Simulation summary

| crystal | symmetry | theory | remark | energy of mixing from CaPd2Sn and CaPd2Pb in the R-3m structure [meV/atom] |
|---|---|---|---|---|
| Ca₃Pd₆SnPb₂ | Immm, no. 71 | LDA | doubtful: it includes the strain energy of another functional's geometry | -9.368 |